Simulation summary

formula, space group, theory, result
zinc sulfate, "P3_121, No. 152", r2SCAN meta-GGA, G-modulus 17 GPa; Young's modulus (Y) 43 GPa
BaTm2O4, "Fd-3m, No. 227", DFT (PBE), density 7.45 g cm⁻³